Simulation summary

Mg₃Zn₂Ga (Cmmm)
functional: DFT-r2SCAN
colour CIELAB (L*): 90
colour CIELAB (a*): 7
colour CIELAB (b*): 3
colour CIELAB (C*): 7

AgZnF₄ (P2₁/c)
functional: DFT-r2SCAN
nearest neighbours (Zn–F): 1.97 Å
nearest neighbours (Ag–F): 2.05 Å

AmI₂·2H₂O (C2/c)
functional: DFT-r2SCAN
electrons per atom (filled shells, Am 6d): 0.9
band centre from the valence band top (filled shells, Am 6d): -4.83 eV
electrons per atom (filled shells, Am 5f): 7.0
band centre from the valence band top (filled shells, Am 5f): -0.14 eV
electrons per atom (filled shells, O 2p): 4.9
band centre from the valence band top (filled shells, O 2p): -8.40 eV

Ca2Pd2ZnAl (Ibam)
functional: DFT-r2SCAN
mean Bader charge (Ca): 1.36 e
mean Bader charge (Pd): -2.13 e
mean Bader charge (Zn): 0.05 e
mean Bader charge (Al): 1.49 e

Rb₂KOBr (P4/mmm)
functional: r2SCAN+rVV10
mean Bader charge (Rb): 0.79 e
mean Bader charge (K): 0.80 e
mean Bader charge (O): -1.52 e
mean Bader charge (Br): -0.85 e

HgCoV₂O₇ (C2)
functional: r2SCAN+U
calculated band gap: 1.9 eV

BaTi₅O₁₁ (P2₁/c)
functional: r2SCAN shifted to the HSE06 gap
refractive index at 589 nm (at 13° from c): 2.27
refractive index at 589 nm (along b): 2.32
refractive index at 589 nm (at 53° from a): 2.34

N2H9InP2O8 (Fdd2)
functional: DFT-r2SCAN
density: 2.89 g/cm³

Sc₄Hf₃O₁₂ (P1̄)
functional: r2SCAN shifted to the HSE06 gap
onset of direct absorption at 1 per μm: 6.17 eV
calculated onset above band gap: 0.16 eV
onset of direct absorption at 10 per μm: 6.46 eV
direct absorption at 589 nm: 0.00 per μm
efficiency of an ideal solar cell 0.5 μm thick by direct absorption: 0.0 %

CsCuCl3 (C2/c)
functional: r2SCAN+U+rVV10
nearest neighbours (Cu–Cl): 2.30 Å
nearest neighbours (Cs–Cl): 3.53 Å

Cs₂MoOS₃ (Pnma)
functional: r2SCAN+rVV10
mean Bader basin volume (Cs): 36.7 Å³
mean Bader basin volume (Mo): 13.8 Å³
mean Bader basin volume (O): 20.5 Å³
mean Bader basin volume (S): 34.8 Å³

FeRuIrGe (F4̄3m), 193Ir nuclear gamma resonance (NGR) spectrum
functional: DFT-r2SCAN
isomer shift against Ir metal (Ir): -0.82 mm/s
quadrupole splitting (Ir): 0.00 mm/s